compound, symmetry, case, functional, remark, result, observed
zinc-blende AlP, F-43m, "V substituting for Al, 1 in 27", DFT (r2SCAN), -, lattice constant a 5.482 Å; average distance from the impurity site to the 4 nearest atoms 2.387 Å; relative change in volume per atom 0.164 %, -
SrNiCu2, R-3m, -, WC, -, density of states within about 0.2 eV of the Fermi energy 0.485 states/eV per atom; mean magnitude of the group velocity on the Fermi surface 4.991 10⁵ m/s, -
Y₂Al₃Si₂, "C2/m, No. 12", "(001) surface plane, 19.3 Å thick film", hybrid DFT (HSE06), doubtful: it includes the strain energy of another functional's geometry, E_surf 1.29 J/m2, -
Cr2InCl6, P-31m, "(10-11) surface, 12.7 Å film", DFT (PBEsol), -, E_surf 0.10 J/m2, -
Sc5Se4S, Immm, -, DFT (PBEsol), -, bulk modulus B 94 GPa, -
Pd2InAl, P4/mmm, "(110) surface, 4.3 Å film", HISS, -, calculated band gap 0.00 eV, -
Ca₂Pd₃Sb₂, "C2/m, No. 12", "neutral Sb on the Ca site, 28 atoms per supercell, pure elements as reference", AM05, doubtful: it includes the strain energy of another functional's geometry, E_form 1.73 eV, -
calcium metagermanate wollastonite, "P-1, No. 2", "Ca-site Na (site 3 of 3), 1 in every 6 substituted", DFT (r2SCAN), -, lattice constant a 7.305 Å; lattice parameter b 7.620 Å; lattice constant c 8.081 Å; average distance from the impurity site to the 6 nearest atoms 2.464 Å; relative change in volume per atom 0.263 %, -
palmierite-type Ba₃Nb₂O₈, -, "Nb-site Ge, 1 in every 4 substituted", RS-DDH, "doubtful: the run may have ended in a false, metastable or unconverged electronic or spin state", calculated widest band gap in the vicinity of the Fermi level 5.573 eV; calculated electronic gap between occupied and empty levels 0.000 eV; largest local magnetic moment (spin contribution) 0.377 μ_B, -
Cu₂Ni₃Ge₂, "R-3m, No. 166", -, DFT (PBEsol), -, density of states within about 0.2 eV of the Fermi energy 0.461 states/eV per atom; Voigt–Reuss–Hill shear modulus 47.81 GPa; Young's modulus (Voigt–Reuss–Hill average) 130.8 GPa; C11 292.0 GPa; C12 171.3 GPa; C13 85.69 GPa, -
beta′-molybdenum(VI) oxide, "P2₁/c, No. 14", "Mo-site Ir (site 1 of 2), 1 in every 8 substituted", BEEF-vdW, doubtful: it includes the strain energy of another functional's geometry, energy of substitution 7.00 eV, -
Ti₂NbRu₆Al₃, "P-3m1, No. 164", "Nb-site Ta, 1 in every 4 substituted", hybrid DFT (HSE06), -, energy of substitution -0.33 eV, -
Sc₃Cu₃SiGe₂, "P-62m, No. 189", -, PET-OMAD-S (machine-learned potential), without LO-TO splitting, highest Γ-point phonon frequency 297 1/cm, -
Ag₆GeSO₈, "I4₁/amd, No. 141", -, r²SCAN0, doubtful, calculated widest band gap in the vicinity of the Fermi level 1.729 eV, -
MnCo₂Ge, "Fm-3m, No. 225", "Mn-site Pt, 1 in every 8 substituted", DFT (r2SCAN), -, net μ_spin per cell 39.01 μ_B; largest local magnetic moment (spin contribution) 3.313 μ_B, -
Pt₃Ge₂Si₂, "C2/m, No. 12", "(001) surface plane, 10.0 Å thick film", hybrid DFT (HSE06), doubtful: it includes the strain energy of another functional's geometry, E_surf 1.29 J/m2, -
Pt₆Ag₅, "C2/m, No. 12", "(100) surface plane, 7.4 Å thick film", DFT (PBEsol), -, E_surf 1.93 J/m2, -
Ca4PdAg, P4/mcc, "(110) surface, 10.4 Å film", mBEEF, -, density of states within about 0.2 eV of the Fermi energy 0.627 states/eV per atom, -
titanium disulfide, "P6₃mc, No. 186", "2D sheet, number of layers: 3", rVV10, doubtful: the smearing may have much effect on the result, electron affinity χ 5.91 eV, -
Ni2SiO4, Fd-3m, "Mn substituting for Ni, 1 in 8", DFT (r2SCAN), -, net μ_spin per cell 19 μ_B; largest local magnetic moment (spin contribution) 4.326 μ_B, -
Ti₃Ta₄NbC₄, "P3m1, No. 156", "Nb-site W, 1 in every 4 substituted", DFT (r2SCAN), -, lattice constant a 3.087 Å; lattice constant c 19.68 Å; average distance from the impurity site to the 3 nearest atoms 2.138 Å; relative change in volume per atom -0.506 %, -
MgZrPtPd, "F-43m, No. 216", -, rMS-RPBEl, -, density of states within about 0.2 eV of the Fermi energy 0.586 states/eV per atom; mean magnitude of the group velocity on the Fermi surface 5.748 10⁵ m/s, -
Ca₂Pd₄Ge₃Si, "C222, No. 21", "Ca-site La, 1 in every 6 substituted", HISS, -, density of states within about 0.4 eV of the Fermi energy 0.333 states/eV per atom, -
Ba4In2Te5Se3, P1, -, DFT (PBEsol), -, E_f -1.18 eV per atom, -
ZrTaC, "C2/m, No. 12", "(110) surface plane, 12.1 Å thick film", DFT (PBEsol), -, density of states within about 0.2 eV of the Fermi energy 0.734 states/eV per atom, -
epsilon-Ti2N, P42/mnm, -, mBEEF, -, calculated band gap 0.00 eV, -
YSc₂InN, "P4/mmm, No. 123", "neutral interstitial H atom, 30-atom supercell", DFT (r2SCAN), -, density of states within about 0.4 eV of the Fermi energy 0.445 states/eV per atom, -
Mg5Sc3, I4/mmm, "(100) surface, 7.5 Å film", DFT (r2SCAN), -, work function 3.85 eV, -
L10 VIr, P4/mmm, "Sb substituting for Ir, 1 in 16", SG4, -, density of states within about 0.4 eV of the Fermi energy 0.963 states/eV per atom, -
Sc2ZnGa, Fm-3m, "(110) surface, 4.7 Å film", N12, doubtful: it includes the strain energy of another functional's geometry, E_surf 1.52 J/m2, -
TaMo₃Ge₇Si, "Pm, No. 6", "Mo-site Hf (next to 9 Ge), 1 in every 6 substituted", DFT (PBEsol), -, density of states within about 0.4 eV of the Fermi energy 0.344 states/eV per atom, -
C15 NbCo2, Fd-3m, -, HISS, -, calculated band gap 0.00 eV, "band gap = 0 eV (MgCu2 type, a metal, no gap)"